Computed values

Formula  System  Theory  Remark  Isotropic hyperfine parameter a for zirconium-91 [MHz]
m-zirconia  Cl incorporated on the O sublattice complexed with F incorporated on the O sublattice, charge +1, spin 1/2, on the O site with 3 Zr at a mean 2.09 Å and the O site with 3 Zr at a mean 2.09 Å, about C1 symmetry, nucleus: Zr with 5 O at 2.11 to 2.21 Å, 1 F at 2.30 Å and 1 Cl at 2.45 Å, with the most spin  PBEsol on HSE06 geometries  hardly checked against measurements for such a metal; much of the isotropic part may be the PAW potential's error; the isotropic part is numerically unsure by about 3 MHz; the orbital term is left out, and may be large; the isotropic part lacks core polarization  51.8